Calculated properties

With LAK, we obtain for ordered CeTe0.5S0.5 (space group #123) ((100) biaxial strain, ε = +1%) a magnetic moment per atom of 0.62 μB/atom.